We ran DFT-r2SCAN on CaO2 (space group Pna21) (remark: The zero-point shift is larger than 1.5 eV, far beyond any that we have tested, so it's doubtful) and found that its slope of the CB edge energy vs. temperature at T = 300 K in a fixed cell is -1.16 meV/K, its ZPR_c at fixed lattice constants is -1153 meV and its electron–phonon renormalisation of the conduction band minimum at 300 K with fixed lattice parameters is -1303 meV.
When O3 Ti1 Zn1 (space group #36) is calculated with DFT-r2SCAN, the slope of the CB edge energy vs. temperature at T = 300 K in a fixed cell is -0.38 meV/K, the ZPR_c at fixed lattice constants is -343 meV and the electron–phonon renormalisation of the conduction band minimum at 300 K with fixed lattice parameters is -399 meV.
When Au1 Hf1 In1 (space group #216) is calculated with DFT-r2SCAN, the slope of the VB edge energy vs. temperature at T = 300 K in a fixed cell is 0.09 meV/K, the zero-point renormalization of the valence band maximum at fixed lattice parameters is 9 meV and the electron–phonon renormalisation of the valence band maximum at 300 K with fixed lattice parameters is 29 meV.
When post-perovskite MgGeO3 (space group #63) is calculated with DFT-r2SCAN, the slope of the VB edge energy vs. temperature at T = 300 K in a fixed cell is 0.50 meV/K, the zero-point renormalization of the valence band maximum at fixed lattice parameters is 391 meV and the electron–phonon renormalisation of the valence band maximum at 300 K with fixed lattice parameters is 464 meV.
We ran DFT-r2SCAN on GaAl2As3 (space group Cc) and found that its slope of the VB edge energy vs. temperature at T = 300 K in a fixed cell is 0.18 meV/K, its zero-point renormalization of the valence band maximum at fixed lattice parameters is 33 meV and its electron–phonon renormalisation of the valence band maximum at 300 K with fixed lattice parameters is 71 meV.
We ran DFT-r2SCAN on Ge3 O8 Si1 (space group #154) and found that its slope of the CB edge energy vs. temperature at T = 300 K in a fixed cell is -0.52 meV/K, its ZPR_c at fixed lattice constants is -220 meV and its electron–phonon renormalisation of the conduction band minimum at 300 K with fixed lattice parameters is -320 meV.
When Ag1 Cs1 Se4 (space group #19) is calculated with DFT-r2SCAN, the slope of the VB edge energy vs. temperature at T = 300 K in a fixed cell is 0.32 meV/K, the zero-point renormalization of the valence band maximum at fixed lattice parameters is 33 meV and the electron–phonon renormalisation of the valence band maximum at 300 K with fixed lattice parameters is 112 meV.
When Mo3 Se8 W1 (space group #187) is calculated with DFT-r2SCAN, the slope of the CB edge energy vs. temperature at T = 300 K in a fixed cell is -0.17 meV/K, the ZPR_c at fixed lattice constants is -26 meV and the electron–phonon renormalisation of the conduction band minimum at 300 K with fixed lattice parameters is -60 meV.
When perovskite LaRhO3 is calculated with DFT-r2SCAN, the slope of the VB edge energy vs. temperature at T = 300 K in a fixed cell is 0.17 meV/K, the zero-point renormalization of the valence band maximum at fixed lattice parameters is 78 meV and the electron–phonon renormalisation of the valence band maximum at 300 K with fixed lattice parameters is 106 meV.
We ran DFT-r2SCAN on double perovskite Ba2YSbO6 and found that its slope of the CB edge energy vs. temperature at T = 300 K in a fixed cell is -0.77 meV/K, its ZPR_c at fixed lattice constants is -287 meV and its electron–phonon renormalisation of the conduction band minimum at 300 K with fixed lattice parameters is -435 meV.
We ran DFT-r2SCAN on Cd3 Mg1 Te4 (space group #215) and found that its slope of the CB edge energy vs. temperature at T = 300 K in a fixed cell is -0.19 meV/K, its ZPR_c at fixed lattice constants is -19 meV and its electron–phonon renormalisation of the conduction band minimum at 300 K with fixed lattice parameters is -67 meV.
We ran DFT-r2SCAN on S5 Sn1 Tb2 (space group #55) and found that its slope of the VB edge energy vs. temperature at T = 300 K in a fixed cell is 0.29 meV/K, its zero-point renormalization of the valence band maximum at fixed lattice parameters is 63 meV and its electron–phonon renormalisation of the valence band maximum at 300 K with fixed lattice parameters is 121 meV.
We ran DFT-r2SCAN on NaSmTe2 (space group R-3m) and found that its slope of the CB edge energy vs. temperature at T = 300 K in a fixed cell is -0.13 meV/K, its ZPR_c at fixed lattice constants is -34 meV and its electron–phonon renormalisation of the conduction band minimum at 300 K with fixed lattice parameters is -60 meV.
When Al1 Ga3 N4 (space group #215) is calculated with DFT-r2SCAN, the slope of the VB edge energy vs. temperature at T = 300 K in a fixed cell is 0.15 meV/K, the zero-point renormalization of the valence band maximum at fixed lattice parameters is 132 meV and the electron–phonon renormalisation of the valence band maximum at 300 K with fixed lattice parameters is 157 meV.
When Mg2 Se4 Si1 (space group #62) is calculated with DFT-r2SCAN, the slope of the CB edge energy vs. temperature at T = 300 K in a fixed cell is -0.21 meV/K, the ZPR_c at fixed lattice constants is -65 meV and the electron–phonon renormalisation of the conduction band minimum at 300 K with fixed lattice parameters is -102 meV.
When orthorhombic MgGeN2 (space group #33) is calculated with DFT-r2SCAN, the slope of the VB edge energy vs. temperature at T = 300 K in a fixed cell is 0.23 meV/K, the zero-point renormalization of the valence band maximum at fixed lattice parameters is 158 meV and the electron–phonon renormalisation of the valence band maximum at 300 K with fixed lattice parameters is 193 meV.
When Br1 Cl1 O2 Sc2 (space group #25) is calculated with DFT-r2SCAN, the slope of the VB edge energy vs. temperature at T = 300 K in a fixed cell is 0.58 meV/K, the zero-point renormalization of the valence band maximum at fixed lattice parameters is 204 meV and the electron–phonon renormalisation of the valence band maximum at 300 K with fixed lattice parameters is 331 meV.
We ran DFT-r2SCAN on Ge2 S1 Se1 (space group #26) and found that its slope of the VB edge energy vs. temperature at T = 300 K in a fixed cell is 0.14 meV/K, its zero-point renormalization of the valence band maximum at fixed lattice parameters is 34 meV and its electron–phonon renormalisation of the valence band maximum at 300 K with fixed lattice parameters is 60 meV.
When Ag1 Al1 O8 Si3 (space group #2) is calculated with DFT-r2SCAN, the slope of the VB edge energy vs. temperature at T = 300 K in a fixed cell is 1.08 meV/K, the zero-point renormalization of the valence band maximum at fixed lattice parameters is 572 meV and the electron–phonon renormalisation of the valence band maximum at 300 K with fixed lattice parameters is 810 meV.
When 3R-MoSeS is calculated with DFT-r2SCAN, the slope of the CB edge energy vs. temperature at T = 300 K in a fixed cell is -0.19 meV/K, the ZPR_c at fixed lattice constants is -32 meV and the electron–phonon renormalisation of the conduction band minimum at 300 K with fixed lattice parameters is -68 meV.
When Ba2ZnWO6 (space group Fm-3m) is calculated with DFT-r2SCAN, the slope of the CB edge energy vs. temperature at T = 300 K in a fixed cell is -0.26 meV/K, the ZPR_c at fixed lattice constants is -237 meV and the electron–phonon renormalisation of the conduction band minimum at 300 K with fixed lattice parameters is -276 meV.
When Mg3CdTe4 (space group P-4m2) is calculated with DFT-r2SCAN, the slope of the CB edge energy vs. temperature at T = 300 K in a fixed cell is -0.30 meV/K, the ZPR_c at fixed lattice constants is -32 meV and the electron–phonon renormalisation of the conduction band minimum at 300 K with fixed lattice parameters is -106 meV.
We ran DFT-r2SCAN on alpha-Mg2C3 and found that its slope of the CB edge energy vs. temperature at T = 300 K in a fixed cell is -0.16 meV/K, its ZPR_c at fixed lattice constants is -135 meV and its electron–phonon renormalisation of the conduction band minimum at 300 K with fixed lattice parameters is -156 meV.
We ran DFT-r2SCAN on Hg1 Mg1 S2 (space group #156) and found that its slope of the VB edge energy vs. temperature at T = 300 K in a fixed cell is 0.20 meV/K, its zero-point renormalization of the valence band maximum at fixed lattice parameters is 60 meV and its electron–phonon renormalisation of the valence band maximum at 300 K with fixed lattice parameters is 99 meV.